First-principles data

Calculations on an isolated sheet of Ge2SSe in Pmc21 (2L) with rev-vdW-DF2 yield a mean NN distance of 2.480 Å, a thickness excluding van der Waals radii of 7.998 Å and an average layer spacing d_avg of 5.370 Å.
With PBE, we obtain for RuNiSi4 (1 0 1) in P4/mmm (6.4 Å thick) a mean NN distance of 2.330 Å, an extent of the slab's atomic coordinates along the surface normal of 4.521 Å and a closest atom–atom distance of 2.271 Å.